| compound | method | remark | result |
|---|---|---|---|
| SnSe(010) [Cmcm] covered by hexagonal Pt2B(0001) | r2SCAN+rVV10 | - | smallest cross-interface atomic separation 2.65 angstrom; interfacial dipole energy 1.37 eV |
| RuAl(110)/rock salt-type SrO(001) | r2SCAN+rVV10 | this method failed a lab check: a work of adhesion's change between two substrates | work of separation (WoS) 1.17 J/m2; work of adhesion (capped at twice the metal surface energy) 1.17 J/m2; equilibrium wetting angle θ_eq 125 degrees |